Calculated properties

Q: What does r2SCAN+rVV10 give for a V_O–NH complex near the a-HfO2/monolayer WS2 interface (1.1 Å deep in a-HfO2, measured from interface 1) (remark: one site in one model; not checked against measurements)?
A: The binding energy (positive if bound) relative to a free NH radical (charge +1 before and after) is 4.61 eV.